First-principles data

Calculations on Zr4C3N (space group Pm-3m, no. 221) (same cell size and shape as Ti4C3N) with PET-MAD-S 1.6 (machine-learned potential) yield a G_Hill of 283.5 GPa, an E_VRH of 726.0 GPa, an elastic stiffness c11 of 1238 GPa, an elastic stiffness c12 of 208.2 GPa and an elastic stiffness c44 of 185.8 GPa.

With WC, we obtain for YCrGe3 (space group P63/mmc) (no spin) a N(E) within ~0.2 eV of E_F of 0.682 states/eV per atom.

With DFT (LDA), we obtain for SnSi5 (space group P3m1) (+1% biaxial strain in the (0001) plane, other dimensions held) (remark: doubtful: the gap is so narrow that the bands may be crossed or inverted) a calculated E_g^dir of 0.341 eV.

With rev-vdW-DF2, we obtain for MoSSe (space group P-6m2) (+6.75% shear strain between [1-100] and [0001]) a ΔE vs. the undeformed cell of 3.785 meV per atom and a shear stress τ of 0.604 GPa.

With DFT (LDA), we obtain for VW2N3 (space group R32, no. 155) (-1.2% (0001) biaxial strain) an average volume per atom of 9 Å³/atom.

Calculations on ThGeTe (space group I4/mmm, no. 139) with PET-MAD-S 1.6 (machine-learned potential) yield an average volume per atom of 27 Å³/atom.

Calculations on FePt2Ni (space group P3m1) with EAM (force field) yield a wavenumber of the lowest-lying optical phonon at the Brillouin zone centre (negative if imaginary) of 60.57 cm^-1.

With DFT (LDA), we obtain for LiCoSc2 (space group Fm-3m, no. 225) (same cell size and shape as LiRhSc2) (remark: doubtful: differences from other cells or methods may come from unequal k-meshes, smearings or other settings; without LO-TO splitting) a maximum zone-center phonon frequency (no LO-TO splitting) of 399 cm^-1.

Calculations on Li2ZrF6 (space group P-31m) with DFT-PBEsol yield a total (electronic + ionic) dielectric constant of 10.

With HSE06@PBE, we obtain for cristobalite-type BAsO4 (space group I-4, no. 82) (-0.75% (110) biaxial strain) a calculated band gap of 6.5 eV.

With vdW-DF-cx, we obtain for NbWTi2O8 (space group Immm, no. 71) a calculated band gap of 0.0 eV.

With DFT (r2SCAN), we obtain for LuPtSn (space group P-62m, no. 189) (+2% (0001) biaxial strain) an average volume per atom of 21 Å³/atom.

Calculations on MnFeTi2O6 (space group R3, no. 146) (under 3 GPa) with hybrid DFT (HSE06) yield a magnetic moment per atom of 0.1 μB per atom.

With DFT-PBEsol, we obtain for wurtzite MgSe (space group P6_3mc, no. 186) a total energy with respect to the NaCl-type structure of 43.83 meV per atom.

Calculations on TiZn (space group Pm-3m, no. 221) (under 9 GPa) with DFT-PBEsol yield an average volume per atom of 14 Å³/atom.

With DFT (LDA), we obtain for VSnS4 (space group P3m1, no. 156) (magnetic moments reversed on every other (10-10) plane) a N(E) within ~0.4 eV of E_F of 0.504 states/eV per atom and a largest on-site spin moment of 0.727 μ_B.